rhombohedral CsICl6 [R-3, no. 148], -4.5% biaxial strain parallel to (0001), zero out-of-plane strain by DD-RSH-CAM → onset of strong absorption (10 per μm) 4.343 eV, reflectance at 589 nm 13.52 %, refractive index at 589 nm 2.163, extinction coefficient at 589 nm 0.000, refractive index at 193 nm 2.739, extinction coefficient at 193 nm 1.057
tetragonal tetraiodomethane (CI4) [I-42m, no. 121] by rVV10 → onset of strong absorption (10 per μm) 1.563 eV, reflectance at 589 nm 27.83 %, refractive index at 589 nm 2.885, extinction coefficient at 589 nm 0.947, refractive index at 193 nm 2.209, extinction coefficient at 193 nm 0.782
Li7TaO6 [R3], +1.5% shear strain between [0001] and [11-20] by DSH → onset of strong absorption (10 per μm) 8.027 eV, reflectance at 589 nm 6.830 %, refractive index at 589 nm 1.708, extinction coefficient at 589 nm 0.000, refractive index at 193 nm 1.944, extinction coefficient at 193 nm 0.000
trigonal Mg4ZnHgAs4 [P3m1, no. 156] by HSE06 → onset of strong absorption (10 per μm) 2.031 eV, reflectance at 589 nm 38.94 %, refractive index at 589 nm 4.229, extinction coefficient at 589 nm 0.598, refractive index at 193 nm 1.324, extinction coefficient at 193 nm 2.616